DFT results

Compound  Symmetry  Case  Theory  Remark  Result
Mo(110) surface with a 1/2 ML (2×1) oxygen overlayer in threefold sites  -  O atom (bonded to C and Si, and to Mo of the surface) of intact adsorbed SiMe3(OMe), 0.89 nm⁻² coverage  r2SCAN on r2SCAN+rVV10 geometries  at best metastable, as a reacted form is lower  Q_Bader of O (ground state) -1.36 e; Q_Bader of O (final state, incl. core-hole charge) -0.82 e; extra electrons in the adsorbate's Bader volumes with the core hole relative to the ground state (overestimate of charge transfer) 0.30
[TiF3(H2O)3] in water  -  doublet state, octahedral geometry  B3LYP-D4/C-PCM with no outer waters  -  shortest Ti–F bond distance 1.878 Å; longest Ti–F bond 1.923 Å; shortest bond distance between titanium and an aqua ligand 2.169 Å; length of the longest titanium–water bond 2.275 Å
silicon (100)-(2×1) surface in which every dimer carries one OH group and one hydrogen atom (OH always on the same side of the row)  -  reaction O-[C3H9Si]* + Ru(EtCp)2 → O-Ru(EtCp)* + [C3H9Si]EtCp (Ru(EtCp)2 = bis(ethylcyclopentadienyl)ruthenium) at a full inhibitor layer of (dimethylamino)trimethylsilane (bound by SiMe3(NMe2) + H* → SiC3H9* + C2H7N; 3.4 per nm²), 1.18 nm² periodic slab, gas held at 10 Pa  transition-state theory on HSE06-D3(BJ)//r2SCAN+rVV10  not checked against measurements; from a constrained structure, not a true saddle; with estimated vibrations  log10 γ (γ = reaction probability per collision) at 250 °C -68.3
InGaZnO4  P2/m  defect pair of Al incorporated on the Zn sublattice and N incorporated on the O sublattice, Ga and Zn ordered in rows, charge 0, on the O site with 2 Ga at 1.89 to 1.90 Å and 2 Zn at 1.99 to 2.34 Å, atom: Al with 4 O at 1.82 to 1.93 Å and 1 N at 1.99 Å, part of the defect  HSE06 ΔSCF on r2SCAN geometries  such values missed their lab check, which had only other elements  Al 2p binding energy minus that of aluminum substituting for gallium in charge state 0 -0.24 eV
Al3Sc  Pm-3m  Zr substituting for Al at the (111) superlattice intrinsic stacking fault (SISF), R = 1/3[-1-12]  DFT-r2SCAN  -  magnetic moment of the zirconium atom on the lattice site closest to the fault 0.52 μB
gas-phase reaction PhEt → cyclo[C(CHCH3)CHCHCHCHCH] + H  -  PhEt: ethylbenzene  RPBE//PBE0-D3(BJ)  not checked against measurements  enthalpy of reaction at 298 K 333.2 kJ mol⁻¹
3C-SiC  F-43m  Ir on Si's site, charge +1, no free-carrier scattering, 1e20 defects/cm³  PBEsol (partly with r2SCAN force constants) + T-matrix and Boltzmann transport  the same calculation in r2SCAN missed its lab check on dopants that give free carriers; from a small supercell, whose images affect the defect strongly  lattice thermal conductivity at 300 K with defect scattering from the mass difference only 163 W m⁻¹ K⁻¹
oxygen interstitial (O_i) in a-In-Ga-Zn-O with In:Ga:Zn = 10:1:1  -  charge -2, as an oxide ion, with O bonded to In at 2.09 Å, In at 2.16 Å, In at 2.25 Å  DFT-r2SCAN  a learned potential made the glass  largest harmonic vibrational wavenumber with only the defect atoms free to move 532 cm-1; net Bader charge of that oxygen atom -1.26 e
tetragonal perovskite PbTiO3  -  Ru interstitial defect  DFT-r2SCAN  -  Q_Bader(Ru), q = +4 1.56 e; Q_Bader(Ru), q = +1 0.67 e; Q_Bader(Ru), q = 0 0.46 e
the reaction cyclo[CCCCHCH]* → CCHCHCC* on Al-terminated RuAl(100)  -  -  optB88-vdW//rev-vdW-DF2  the same calculation in rev-vdW-DF2 missed its lab check  activation energy from the adsorbed reactant 1.62 eV
polar orthorhombic (Pca21) HfO2 with La on 6.25% of the cation sites, Al on 6.25% of the cation sites and compensating vacancies on 3.12% of the O sites  -  stress-free, one quasi-random Hf28La2Al2O62 cell, single domain, axis 1 the long one and 3 along the polarization as counted from fluorite  DFT-HSE06  not checked against measurements; the polar phase is strongly distorted  elastic constant C11 260 GPa; elastic constant C22 362 GPa; elastic constant C33 364 GPa; elastic constant C23 119 GPa; elastic constant C13 74 GPa; elastic constant C12 97 GPa
α-cristobalite SiO2(101) with 4.9 single silanols per nm²  -  etch step (*O)Si(OH)3 + H3PO4(g) → *OH + Si(OH)3(OPO(OH)2)(g) (H3PO4 breaking the last Si-O back bond; once the site has reacted with 2 H2O), 1.63 nm² cell  r2SCAN+rVV10  -  zero-point contribution to the activation barrier measured from the adsorbed reactant -0.02 eV; zero-point energy correction to the TS energy with respect to the isolated reactants 0.05 eV; vibrational zero-point correction to ΔE_ads of the unreacted molecule 0.06 eV; zero-point energy correction to the reaction energy from separated reactants to separated products -0.02 eV
ZnO (P63mc) with H on 6.25% of the O sites (2.6×10²¹ cm⁻³)  -  periodic array of neutral dopants, at the undoped r2SCAN lattice, site symmetry 3m, no spin-orbit coupling  HSE06 on r2SCAN geometries  not checked against measurements; another form is close in energy, and other methods may prefer it  Fermi level relative to the conduction band minimum of the undoped host at the same electron concentration with a jellium background 1.854 eV
the gas-phase reaction LaCp2Ph → LaCp2 + Ph  -  -  a collision-limit estimate on ωB97M-V//PBE0-D3(BJ)  not checked against measurements  log10 of an upper bound on the high-pressure rate constant in s⁻¹ at 200 °C -19.0; log10 of an upper bound on the high-pressure rate constant in s⁻¹ at 300 °C -12.4; log10 of an upper bound on the high-pressure rate constant in s⁻¹ at 400 °C -7.9
single Ru adatom on Ag(1 ML, pseudomorphic)/Pt(111)  -  -  RPBE  the same calculation in r2SCAN+rVV10 missed its lab check on metal adatoms; the added element's arrangement is assumed  adatom adsorption energy E_ads (gas-phase atom as zero, negative if bound) -2.122 eV
Rh(C2H4)2Cp adsorbed on Rh(111) precovered with 10.2 O per nm²  -  cell cross-section 1.57 nm^2  optB88-vdW//rev-vdW-DF2  the same calculation in rev-vdW-DF2 missed its lab check on clean surfaces; it binds differently on the clean surface  change in adsorbate binding energy from the clean surface (positive = weakened, negative = strengthened) -0.07 eV